| Formula | Space group | measured | Method | Formation energy from the elements [eV atom⁻¹] |
|---|---|---|---|---|
| Cu2SiSe2S | Cmc2_1 | - | HSE06+D3 | -0.4 |
| ErTa7O19 | P-6c2 | - | r2SCAN | -3.2 |
| Sr2Ir5Ga2 | R-3m | - | r2SCAN | -0.5 |
| CaHf2N3 | Immm | - | r2SCAN | -1.7 |
| LaRhSi2 | Cmcm | - | r2SCAN | -1.0 |
| Mg5TeSe3S | Cm | - | HSE06+D3 | -1.4 |
| KMnS2 | I-42d | - | r2SCAN | -1.1 |
| La2ThAlC | P4/mmm | - | PBEsol | -0.2 |
| Nd2Se2S | Pnma | - | r2SCAN+rVV10 | -2.3 |
| silver metagermanate | Pbcm | - | r2SCAN | -1.0 |
| tantalum pentoxide | C2/m | Ta2O5 (phase not stated): formation enthalpy = -489 kcal/mol (298 K) | r2SCAN | -3.1 |
| Ag2HfI2Cl4 | P2/c | - | r2SCAN+rVV10 | -1.3 |